Computed values

According to PET-OMAD-S (machine-learned potential), Mg4ZnS5 in R3m (on the lattice of Mg4ZnSe5) has a bulk modulus of 32 GPa.

At the MACE-MPA-0 (machine-learned potential) level, Y<sub>3</sub>NiCd<sub>2</sub> in P-3m1, trigonal shows a bulk modulus of 62 GPa.

According to PET-OMat-S+D3(BJ) (machine-learned potential), LiYI4 in P-1 has a bulk modulus of 16 GPa.

According to DFT-PBEsol, Ag<sub>2</sub>CdBr<sub>2</sub>I<sub>2</sub> in P1, triclinic has a bulk modulus of 14 GPa.

At the MEAM (force field) level, MnFe<sub>3</sub>Co<sub>2</sub>Ni<sub>2</sub> in Amm2, orthorhombic shows a bulk modulus of 190 GPa.

At the PET-OMAD-S+D3(BJ) (machine-learned potential) level, Ba2Sr2SiGeS8 in Pm shows a bulk modulus of 39 GPa.

At the MACE-MPA-0 (machine-learned potential) level, RbK7O4 in Imm2, No. 44 shows a bulk modulus of 22 GPa.

At the SevenNet-l3i5 (machine-learned potential) level, In4GeO4 in Cmc21 shows a bulk modulus of 41 GPa.

At the PET-OMAD-S (machine-learned potential) level, Pd5PbP in P4/mmm shows a bulk modulus of 158 GPa.

According to SevenNet-0+D3(BJ) (machine-learned potential), LiScHf2O6 in R3 (on the lattice of LiScPb2O6) has a bulk modulus of 96 GPa.

According to DFT-PBEsol, Nb<sub>3</sub>W<sub>2</sub>Mo<sub>3</sub> in Immm, orthorhombic has a bulk modulus of 253 GPa.

At the PET-MAD-S 1.6 (machine-learned potential) level, Cu<sub>2</sub>CdSiTe<sub>4</sub> in Aem2, orthorhombic shows a bulk modulus of 49 GPa.